## RuRh₂Pt (space group No. 139), (100) surface, 9.5 Å thick film
r²SCAN+SOC results
remark: doubtful: it includes the strain energy of another functional's geometry
surface energy γ: 2.7 J/m2

## CaNi₂P₄ (space group No. 70), (010) surface, 11.5 Å thick film
SevenNet-l3i5 (machine-learned potential) results
surface energy γ: 0.6 J/m2

## La3Rh2PtSn3 (space group P-62m), (10-10) surface, 19.4 Å film
SevenNet-0 (machine-learned potential) results
surface energy γ: 0.8 J/m2

## Sr₂CoPtO₆ (space group No. 87), (100) surface, 5.2 Å thick film
r2SCAN meta-GGA results
remark: doubtful
surface energy γ: 0.9 J/m2